When orthorhombic La4RhGe3 [Pmm2, orthorhombic] is calculated with r2SCAN, the orbital-resolved DOS at E_F for La 5d (eV⁻¹ per La atom) is 0.76, the orbital-resolved DOS at E_F for La 4f (eV⁻¹ per La atom) is 0.092, the orbital-resolved DOS at E_F for Rh 4d (eV⁻¹ per Rh atom) is 0.27, the orbital-resolved DOS at E_F for Ge 4s (eV⁻¹ per Ge atom) is 0.033 and the orbital-resolved DOS at E_F for Ge 4p (eV⁻¹ per Ge atom) is 0.36. When orthorhombic Ba3Pt2Zn [Pnma, orthorhombic] is calculated with r2SCAN, the orbital-resolved DOS at E_F for Ba 5d (eV⁻¹ per Ba atom) is 0.54, the orbital-resolved DOS at E_F for Pt 5d (eV⁻¹ per Pt atom) is 0.10 and the orbital-resolved DOS at E_F for Zn 3d (eV⁻¹ per Zn atom) is 0.005. When monoclinic YMg3Co [P2_1/m, monoclinic] is calculated with r2SCAN, the orbital-resolved DOS at E_F for Y 4d (eV⁻¹ per Y atom) is 0.73 and the orbital-resolved DOS at E_F for Co 3d (eV⁻¹ per Co atom) is 0.93. We ran r2SCAN on tetragonal Pd7InGe2 [I4/mmm, tetragonal] and found that its orbital-resolved DOS at E_F for Pd 4d (eV⁻¹ per Pd atom) is 0.18, its orbital-resolved DOS at E_F for In 5s (eV⁻¹ per In atom) is 0.064, its orbital-resolved DOS at E_F for In 5p (eV⁻¹ per In atom) is 0.33, its orbital-resolved DOS at E_F for Ge 4s (eV⁻¹ per Ge atom) is 0.060 and its orbital-resolved DOS at E_F for Ge 4p (eV⁻¹ per Ge atom) is 0.37. When Mo6PtGe [Pm-3] is calculated with r2SCAN, the orbital-resolved DOS at E_F for Mo 4d (eV⁻¹ per Mo atom) is 0.49, the orbital-resolved DOS at E_F for Pt 5d (eV⁻¹ per Pt atom) is 0.42, the orbital-resolved DOS at E_F for Ge 4s (eV⁻¹ per Ge atom) is 0.005 and the orbital-resolved DOS at E_F for Ge 4p (eV⁻¹ per Ge atom) is 0.13. We ran r2SCAN on monoclinic Sc4Cu2Ga5 [P2/m, monoclinic] and found that its orbital-resolved DOS at E_F for Sc 3d (eV⁻¹ per Sc atom) is 1.03, its orbital-resolved DOS at E_F for Cu 3d (eV⁻¹ per Cu atom) is 0.11, its orbital-resolved DOS at E_F for Ga 4s (eV⁻¹ per Ga atom) is 0.033 and its orbital-resolved DOS at E_F for Ga 4p (eV⁻¹ per Ga atom) is 0.36. We ran r2SCAN on hexagonal NbIrP [P-62m, hexagonal] and found that its orbital-resolved DOS at E_F for Nb 4d (eV⁻¹ per Nb atom) is 1.10, its orbital-resolved DOS at E_F for Ir 5d (eV⁻¹ per Ir atom) is 0.45 and its orbital-resolved DOS at E_F for P 3p (eV⁻¹ per P atom) is 0.091. We ran r2SCAN on YbZnGaAl2 [I4mm] and found that its orbital-resolved DOS at E_F for Yb 5d (eV⁻¹ per Yb atom) is 0.38, its orbital-resolved DOS at E_F for Yb 4f (eV⁻¹ per Yb atom) is 0.68, its orbital-resolved DOS at E_F for Zn 3d (eV⁻¹ per Zn atom) is 0.011, its orbital-resolved DOS at E_F for Ga 4s (eV⁻¹ per Ga atom) is 0.010, its orbital-resolved DOS at E_F for Ga 4p (eV⁻¹ per Ga atom) is 0.17 and its orbital-resolved DOS at E_F for Al 3p (eV⁻¹ per Al atom) is 0.17.